| Crystal | Space group | Case | Method | Remark | Ionisation energy [eV] |
|---|---|---|---|---|---|
| Mo2S10Sn2W | Cm | two-dimensional (2D) nanosheet, 2 layers | r²SCAN+D3(BJ)-ATM | - | 5.92 |
| BrTe2ThTl(010) | P21/m | 8.9 Å film | r²SCAN+SOC | - | 5.48 |
| barium titanate (BaTiO3) | C2/m | (001) facet, 18.1 Å film | r²SCAN+D3(BJ)-ATM | - | 6.35 |
| cubic calcium hexafluorozirconate(001) | Fm-3m | 4.3 Å film | N12 | - | 9.00 |
| Fe2O7PV | - | (010)-oriented film, about 8 Å thick ({11-20} on the underlying hexagonal axes), with S for the outermost O | PBEsol | - | 5.54 |
| FPrS(100) | P4/nmm | 5.8 Å film | HSE06 | - | 5.82 |
| AlPSZn | - | (11-20)-oriented film, about 13 Å thick (on the ordered crystal's own axes) | optB86b-vdW | - | 5.96 |
| AgAuCl6Fr2(100) | I4/mmm | 7.2 Å film | PBEsol | - | 6.32 |
| ordered Cd0.2Hg0.8Se0.2Te0.8(100) | Imm2 | 9.1 Å film | HISS | - | 5.71 |
| ordered Sr0.8Ca0.2S(100) | I4/mmm | 6.3 Å film | BLYP | - | 3.53 |
| Ag3F7Mn(010) | Cm | 7.1 Å film | HSE03 | doubtful: this k-mesh is coarse for a metal | 7.69 |
| weissbergite (thallium antimony sulfide) | - | (001) facet, 11.2 Å film | r²SCAN+SOC | - | 5.36 |
| KLiS(100) | P4/nmm | 17.1 Å film | PBEsol | - | 4.15 |
| PbSSe2Sn2(110) | I4/mmm | 14.8 Å film | vdW-DF3-opt1 | - | 4.10 |
| AlB2N3 | - | two-dimensional (2D) nanosheet | HSE06 | - | 6.17 |
| antimony telluride (Sb2Te3) | P-3m1 | two-dimensional (2D) nanosheet, 3 layers | optB88-vdW | - | 5.06 |
| NiCuC4N4 | - | neutral C-on-N antisite in a sheet, 20-atom cell | N12-SX | - | 6.67 |
| PtTe | - | (101)-oriented film, about 14 Å thick, with S for the outermost Te | LDA | - | 5.64 |
| GeTe | - | sheet | WC | - | 4.49 |
| lithium fluorosulfonate (LiSO3F) | C2/m | two-dimensional (2D) nanosheet, 1 layer | LDA | - | 8.37 |
| cubic diamond (carbon) | - | (111) facet, 6.2 Å film, hydrogen-capped | SCAN | - | 3.95 |
| CoTeBr | C2/m | sheet, 5 layers | r²SCAN+rVV10 | - | 5.37 |
| F4KMoNaO2(100) | P4/nmm | 9.0 Å film | HISS | - | 8.80 |
| molybdenum dichloride dioxide (MoO2Cl2) | - | two-dimensional (2D) nanosheet | r2SCAN | - | 8.46 |